Formula & Symmetry & Case & Theory & Substitutional energy [eV] \\
\hline
VPt$_2$Se$_4$Te$_2$ & C2/m & I atom occupying a Te lattice site, 1 in every 6 substituted & rVV10 & -0.21 \\